{"compound": "MoTa2W3", "space_group": "P4/mmm", "method": "optB88-vdW", "remark": "doubtful: it includes the strain energy of another functional's geometry", "formation energy [eV per atom]": -0.10}
{"compound": "BaSrSeSO8", "space_group": "P3m1", "method": "r²SCAN", "formation energy [eV per atom]": -2.09}
{"compound": "Ca2WSe5", "space_group": "C2", "method": "r²SCAN", "formation energy [eV per atom]": -1.12}
{"compound": "ZnIn2SnP4", "space_group": "I-42m", "method": "SOGGA11", "formation energy [eV per atom]": -0.19}
{"compound": "SrTa2Si2C", "space_group": "P4/mmm", "method": "HSE", "formation energy [eV per atom]": -0.48}
{"compound": "Cd2Hg4Se5S", "space_group": "Cm", "method": "MACE-MPA-0+D3(BJ) (machine-learned potential)", "formation energy [eV per atom]": -0.33}
{"compound": "pentalithium aluminate (Li5AlO4)", "space_group": "P2/m", "method": "DFT-LDA", "remark": "doubtful: it includes the strain energy of another functional's geometry", "formation energy [eV per atom]": -2.36}
{"compound": "NaBeAs", "space_group": "P4/nmm", "method": "GGA-PBEsol", "formation energy [eV per atom]": -0.38}
{"compound": "Au5In", "space_group": "C2/m", "method": "WC", "remark": "doubtful: it includes the strain energy of another functional's geometry", "formation energy [eV per atom]": -0.09}
{"compound": "InGaPBi", "space_group": "Cc", "method": "HSE", "formation energy [eV per atom]": -0.18}
{"compound": "Mg2Au4Se5S3", "space_group": "P1", "method": "optPBE-vdW", "remark": "doubtful: it includes the strain energy of another functional's geometry", "formation energy [eV per atom]": -0.42}
{"compound": "lutetium niobate (LuNbO4)", "space_group": "P2/c", "method": "WC", "remark": "doubtful: it includes the strain energy of another functional's geometry", "formation energy [eV per atom]": -3.22}